Within r2SCAN, In2Ni3Sb2(001) [C2/m, #12] (9.9 Å film) is found to have a computed band gap of 0.0 eV.
The (100) surface of TiSnO4 [I-4m2] (7.8 Å film) was studied in PBE, where its computed band gap equals 2.6 eV.
Within PBE, MoTaS4 [Pm, #6] is found to have a computed band gap of 0.0 eV.
Cd4CsP3(11-20) [R-3m, #166] (10.9 Å film) was studied in HSE06, where its computed band gap equals 0.8 eV.